Computed values

Fe3SiW2 (P63/mmc), spins parallel
functional: LDA
calculated band gap: 0.00 eV

NbNi2PdSi4 (Pm)
functional: MN15-L
calculated band gap: 0.00 eV

Ba2BrKO6 (Fm-3m)
functional: PBEsol+D3(BJ)
calculated band gap: 1.53 eV

BaCl6V (R-3), spins parallel
functional: BLYP
calculated band gap: 0.00 eV

PbCdZn2Se4 (P3m1)
functional: HSE06
calculated band gap: 1.69 eV

MnZr2 (I4/mmm)
functional: HSE06
calculated band gap: 0.00 eV

As2CaCu4 (P42/mnm)
functional: rev-vdW-DF2
calculated band gap: 0.00 eV

AsLi3SSe3 (Cm)
functional: HSE06
remark: doubtful: a label or description may not fit the structure that was computed
calculated band gap: 2.56 eV

Ag3Au4Pd (I4/mmm), +2.4% biaxial strain in the (001) plane
functional: HSE06
calculated band gap: 0.00 eV

Ba2IrN6 (Fm-3m), on the lattice of Ba2IrO6
functional: r²SCAN
calculated band gap: 0.00 eV

C4MnN6 (P42/mnm)
functional: r²SCAN
remark: not the ground state
calculated band gap: 2.55 eV

CuNaSe (P63/mmc)
functional: HSE06
calculated band gap: 1.18 eV

CoFe3Pt2 (P2/m), -2.4% biaxial strain in the (010) plane
functional: r²SCAN
calculated band gap: 0.00 eV

Co5Ir2Ni3 (P3m1)
functional: PBEsol
calculated band gap: 0.00 eV

Zn4O3S (I-42m), +1.6% uniaxial strain along [110], other dimensions held
functional: optB88-vdW
calculated band gap: 0.96 eV

AlLaNi (C2/m), +3.38% shear strain between [010] and [100]
functional: HISS+SOC
calculated band gap: 0.00 eV
lab value: unstrained AlLaNi (phase not stated): band gap = 0 eV (a metal, no gap)

chalcopyrite AgInSe2 (I-42d), +1.6% uniaxial strain along [001]
functional: PBEsol
calculated band gap: 0.00 eV
lab value: unstrained AgInSe2 (chalcopyrite, I-42d): band gap = 1.24 eV (direct)

La2BiSbO6 (R3), on the lattice of Y2BiSbO6
functional: HSEsol
calculated band gap: 3.85 eV

Sr2TeSeV4O16 (C2/m), +1.5% uniaxial strain along [100]
functional: HSE06
calculated band gap: 2.48 eV

Sb4SiTe7 (P-3m1), +2.4% biaxial strain in the (0001) plane, other dimensions held
functional: LDA
calculated band gap: 0.24 eV

Al3N2Sc9 (P-3m1), +3% biaxial strain in the (0001) plane
functional: HSE06
calculated band gap: 0.00 eV

Ag3Cu2NiSn2 (R3m)
functional: r²SCAN
calculated band gap: 0.00 eV

COTe (R3m)
functional: LC-ωPBE
calculated band gap: 8.89 eV

Sc3NiZn2 (P-3m1)
functional: PBEsol+DMFT
calculated band gap: 0.00 eV